Ni2Ge3O8 [C2/m, monoclinic] was studied in revPBE0, where its average volume per atom equals 10.4 Å^3/atom.

intermetallic MnCuGa [P63/mmc, hexagonal] ((11-20) plane strained biaxially by +0.8%) was studied in DFT-r2SCAN, where its average volume per atom equals 13.7 Å^3/atom.